Simulation summary

Q: What does r2SCAN+SOC give for a ScZrRuIn(110) slab (P4mm) (11.4 Å slab)?
A: The WF is 4.15 eV.

Q: What does r2SCAN+D3(BJ) give for Ta3WSe8 (Cm)?
A: The density of states within about 0.4 eV of the Fermi energy is 0.419 states/eV per atom.

Q: What does MS0 give for a neutral Na-on-Fe antisite in NaAcFeH6 (P3m1) (54-atom cell)?
A: The total spin moment per cell is 1 μB and the largest on-site spin moment is 0.430 μB.

Q: What does MACE-MPA-0 (machine-learned potential) give for a neutral vacant Zn site in SrIrNiZn (R3m) (relative to the pure elements, supercell of 32 atoms)?
A: The ΔEf is 1.44 eV.

Task: estimate the HSE06 result for YCuPb (P63mc).
Answer: density of states within about 0.2 eV of the Fermi energy 0.114 states/eV per atom

Task: estimate the PBEsol result for Mo on the Zn site in ilmenite-type ZnSnO3 (R-3) (1/8 substitution) (remark: doubtful: the moment doesn't fit the electron count, so bands are partly filled on this k-mesh).
Answer: total spin moment per cell 2.963 μB and largest on-site spin moment 1.784 μB

Q: What does HSE06+D3 give for a two-dimensional crystal of LaBrI2 (Cmcm) (2-layer slab)?
A: The ionization potential (IP) is 6.88 eV.

Q: What does RS-DDH give for Cl on the Br site (2-fold site) in TlPbBr3 (Cmcm) (1/18 substitution)?
A: The calculated max. energy gap near EF is 3.911 eV and the calculated energy gap between occupied and unoccupied states is 3.911 eV.

Task: estimate the rVV10 result for TiPt3Se8 (P-3m1).
Answer: density of states within about 0.4 eV of the Fermi energy 0.352 states/eV per atom

Q: What does HSE06+D3(BJ) give for a two-dimensional crystal of Bi2Sb4Se4Te5 (Cm) (1 monolayer) (remark: doubtful)?
A: The electron affinity (EA) is 4.42 eV.

Q: What does r2SCAN give for a Sc6Ru5Ag(001) slab (Immm) (13.5 Å slab)?
A: The γ_surf is 2.15 J/m^2.

Task: estimate the SevenNet-0 (machine-learned potential) result for Sr3HfFe2O9 (P-3m1).
Answer: Hill-averaged shear modulus GH 41.00 GPa, polycrystalline Young's modulus (Hill) 109.4 GPa, elastic stiffness c11 177.9 GPa, elastic stiffness c12 80.82 GPa, elastic stiffness c13 69.06 GPa and elastic stiffness c33 191.9 GPa